Calculated properties

a substitutional B–Sc pair on Al sites at the 180° (10-10) domain wall of wurtzite AlN (IDB* inversion domain boundary, zigzag, net defect charge 0e, x, y, z = (0.333, 0.667, 0) and (-0.333, 0.333, -0.5) in the nonpolar parent phase, one defect in every 93 Å² of boundary) was studied in r2SCAN on r2SCAN+rVV10 geometries (remark: not checked against measurements), where its binding energy to the wall (positive if they attract) equals 0.128 eV and its size of its energy difference between the two domains equals 0.085 eV.

Sc_Ga–Sc_Ga pair at the 180° (10-10) domain wall in wurtzite GaN (IDB* inversion domain boundary, zigzag, net defect charge 0e, x, y, z = (0.333, 0.667, 0) and (-0.333, 0.333, -0.5) in the nonpolar parent phase, one defect in every 99 Å² of boundary) was studied in r2SCAN on r2SCAN+rVV10 geometries (remark: not checked against measurements), where its binding energy to the wall (positive if they attract) equals 0.222 eV and its size of its energy difference between the two domains equals 0.000 eV.